Q: What does r²SCAN+rVV10 give for TlSrTaS4 (space group P21/m, no. 11) (remark: elastically unstable)?
A: The elastic modulus c11 is 48.2 GPa, the elastic modulus c12 is 13.4 GPa, the elastic modulus c13 is 19.8 GPa, the elastic modulus c22 is 45.7 GPa, the elastic modulus c23 is 11.2 GPa and the elastic modulus c33 is 39.3 GPa.

Q: What does r²SCAN+rVV10 give for C6H6AgBF4N4 (space group Pc, no. 7)?
A: The average Bader volume per Ag atom is 21.6 Å^3, the average Bader volume per B atom is 1.0 Å^3, the average Bader volume per C atom is 9.4 Å^3, the average Bader volume per N atom is 12.2 Å^3, the average Bader volume per H atom is 5.1 Å^3 and the average Bader volume per F atom is 16.2 Å^3.

Q: What does r²SCAN give for La3ZnAl2 (space group P-3m1, no. 164)?
A: The shortest La–Al bond length is 3.27 Å and the shortest La–Zn bond length is 3.28 Å.

Task: estimate the r²SCAN result for SrPdAgSb2 (space group P4/nmm).
Answer: average Sr Bader charge 1.45 e, average Pd Bader charge -0.74 e, average Ag Bader charge -0.18 e and average Sb Bader charge -0.27 e